Simulation summary

rev-vdW-DF2 run on 5-atom Bi nucleus on a substrate-free MoS2 monolayer with one S vacancy for every 16 top S sites, lowest total energy among the structures sampled, no cluster-surface reaction (remark: the same calculation in r2SCAN+rVV10 missed its lab check) finished: energy released per atom on forming the adsorbed cluster from free gas-phase atoms (positive if exothermic) = 2.59 eV
rev-vdW-DF2 run on Nb_6 cluster on the clean MgO(100) surface, lowest total energy among the structures sampled, no cluster-surface reaction (remark: the same calculation in r2SCAN+rVV10 missed its lab check; the program warned about an electronic state) finished: energy released per atom on forming the adsorbed cluster from free gas-phase atoms (positive if exothermic) = 5.02 eV
r2SCAN+rVV10 run on Co_6 cluster on monolayer MoTe2, lowest total energy among the structures sampled, no cluster-surface reaction (remark: this method missed its lab check; an atom lies within the surface; a larger cell may hold a lower, longer shape; rests on an intact structure that is metastable against reacting with the surface) finished: energy released per atom on forming the adsorbed cluster from free gas-phase atoms (positive if exothermic) = 2.93 eV
r2SCAN+rVV10 run on 2-atom Sn cluster on TiN(111) capped by 1 ML F occupying the N sites of the following layer, lowest total energy among the structures sampled, no cluster-surface reaction (remark: this method missed its lab check; an idealized termination) finished: energy released per atom on forming the adsorbed cluster from free gas-phase atoms (positive if exothermic) = 1.44 eV
HSE06+D3(BJ)//r2SCAN+rVV10 run on a 6-atom Co cluster on β-Si3N4(10-10) with 4.5 NH2 and 4.5 NH per nm², lowest form found, unreacted with the surface (remark: the same calculation in r2SCAN+rVV10 missed its lab check; an atom lies within the surface) finished: energy released per atom on forming the adsorbed cluster from free gas-phase atoms (positive if exothermic) = 2.06 eV, reaction energy for dissociation into adsorbed fragments of 4 and 2 atoms = 1.38 eV